DFT results

With DFT (r2SCAN), we obtain for YIr₂Ga₂ intermetallic [P4/nmm] a dNN(Ir–Ga) of 2.43 angstrom and a dNN(Y–Ir) of 3.17 angstrom.
With DFT (r2SCAN), we obtain for Y6MgFe2 [Immm] a ħω_p of 1.66 eV, an rms Fermi velocity ⟨v_F²⟩^(1/2) of 1.67 ×10⁵ m/s, a resistivity–mean free path product (ρλ) of 32.8 ×10⁻¹⁶ Ω m², a lowest Drude plasma frequency of 1.38 eV, a plasma frequency along the direction where it is highest of 2.04 eV and a ρ0λ along the best axis of 23.4 ×10⁻¹⁶ Ω m².
With DFT (r2SCAN), we obtain for Ni₂PtCu₅ intermetallic [I4/mmm] an average interband ε₂ between 800 and 2500 nm of 46.
Calculations on CaMgCu₁₀ intermetallic [Pmmm] with DFT (r2SCAN) yield a density of states at the Fermi energy of 0.31 per eV per atom.
Calculations on the yttrium nickel rhodium boride Y₂NiRh₄B₄ [Fmmm] with DFT (r2SCAN) yield a formation energy per atom of -0.72 eV atom⁻¹.
With DFT (r2SCAN), we obtain for HfTiIn₂ intermetallic [P4/mmm] a Bader partial charge averaged over Hf sites of 0.76 e, a Bader partial charge averaged over Ti sites of 0.89 e and a Bader partial charge averaged over In sites of -0.83 e.
With DFT (r2SCAN), we obtain for Y₃ScMg₄ intermetallic [P4/mmm] a net magnetic moment μ of 0.01 μB per atom.
Calculations on the sodium niobium tungsten oxide NaNb₂WO₈ [P1̄] with r2SCAN+U yield a formation energy per atom of -2.63 eV atom⁻¹.
With DFT (r2SCAN), we obtain for Pt3Cu4Au [I4/mmm] a total DOS at the Fermi energy calculated with SOC of 0.44 per eV per atom.
With DFT (r2SCAN), we obtain for BaLa intermetallic [P4/nmm] an atomic volume of 49.9 Å^3/atom.
With hybrid DFT (HSE06), we obtain for C₁₂H₂₄AgI₃S₆ [C2/m] a theoretical direct band gap of 2.06 eV, a theoretical energy gap including spin-orbit interaction of 2.06 eV and a theoretical smallest same-k valence-to-conduction gap with SOC of 2.08 eV.
With DFT (r2SCAN), we obtain for the 119Sn Mössbauer spectrum of CaAlSn [Pnma] a Sn isomer shift δ (vs. CaSnO₃ or SnO₂) of 1.88 mm/s, a Sn quadrupole splitting of -0.88 mm/s, a Sn-site Vzz of 10.1 ×10²¹ V/m² and a quadrupole asymmetry parameter for tin of 0.55.